Calculated properties

1. dried non-crystalline SiO2 with strained, surface-exposed Si and free OH at an areal density of 1.4 nm⁻², C atom (in C2H4O; bonded to H, O and C, and to O of the surface) of reacted MeCHO (inserted into a surface Si-O bond), θ = 0.69 nm⁻²: r2SCAN+rVV10 (remark: one small patch, and a learned potential made the glass; the surface is metastable, as it has a lower form; other products may be lower) bond length C-H 1.10 Å, bond length C-O 1.43 Å, bond length C-C 1.50 Å, bond length C-O (to the surface) 1.41 Å, height above the adsorbate-free surface's top heavy atom -0.6 Å
2. RuAl(110) (clean surface), C atom (in C4H4S; bonded to H and C, and to Al and 2 Ru of the surface) of reacted thiophene (rearranged), θ = 1.00 nm⁻²: r2SCAN+rVV10 (remark: other products may be lower) bond length C-H 1.10 Å, bond length C-C 1.59 Å, bond length C-Al (to the surface) 2.01 Å, shortest bond length C-Ru (to the surface) 2.12 Å, longest bond length C-Ru (to the surface) 2.20 Å, height above the adsorbate-free surface's top heavy atom 1.4 Å
3. bare Ru(0001), C atom (bonded to 2 H, C and S) of intact adsorbed HexSH, coverage 0.99 per nm²: r2SCAN+rVV10 (remark: at best metastable, as a reacted form is lower) bond length C-H 1.09 Å, bond length C-C 1.52 Å, bond length C-S 1.85 Å, height above the adsorbate-free surface's top heavy atom 3.3 Å
4. Si(100)-(2×1), with one H on each dimer atom, C atom (in CH3; bonded to 3 H, and to Si of the surface) of reacted ZnMe2 (split into CH3Zn (on Si) and CH3 (on Si)), coverage 0.85 per nm²: r2SCAN+rVV10 (remark: other products may be lower) bond length C-H 1.09 Å, bond length C-Si (to the surface) 1.89 Å, height above the adsorbate-free surface's top heavy atom 1.8 Å
5. hydroxylated (0001) surface of α-Al2O3 with a bridging OH density of 15.3 nm⁻², C atom (in C2H5Al; bonded to 2 H, C and Al) of the adsorbed product of the step O-H* + O-AlEt2* → (O)2AlEt* + C2H6 (earlier: AlEt3 monomer binds at O-H and loses Et as C2H6), θ = 0.73 nm⁻²: r2SCAN+rVV10 (remark: the product may have lower forms) bond length C-H 1.10 Å, bond length C-C 1.54 Å, bond length C-Al 1.95 Å, height above the adsorbate-free surface's top heavy atom 3.0 Å
6. hydroxylated monoclinic HfO2(-111), with 2.3 terminal OH and 2.3 bridging OH per nm², C atom (bonded to H, C and N; 2.6 Å above the adsorbate-free surface's top heavy atom) of intact adsorbed imidazole, coverage 0.76 per nm²: r2SCAN+rVV10 bond length C-H 1.08 Å, bond length C-C 1.36 Å, bond length C-N 1.38 Å
7. pristine Rh(111), C atom (bonded to H and 2 O) of intact adsorbed HCOOH, θ = 1.01 nm⁻²: r2SCAN+rVV10 (remark: at best metastable, as a reacted form is lower) bond length C-H 1.09 Å, shortest bond length C-O 1.23 Å, longest bond length C-O 1.30 Å, height above the adsorbate-free surface's top heavy atom 3.1 Å
8. a-Si3N4 surface at coverages of 4.3 nm⁻² for NH2 and 4.3 nm⁻² for NH, C atom (bonded to 3 H and N; C-N 1.48 Å; one of 7 alike) of intact adsorbed Hf(NMe2)4, θ = 0.86 nm⁻²: r2SCAN+rVV10 (remark: one small patch, and a learned potential made the glass; the surface is metastable, as it has a lower form; a bond of the surface opens) bond length C-H 1.09 Å, height above the adsorbate-free surface's top heavy atom 0.8 Å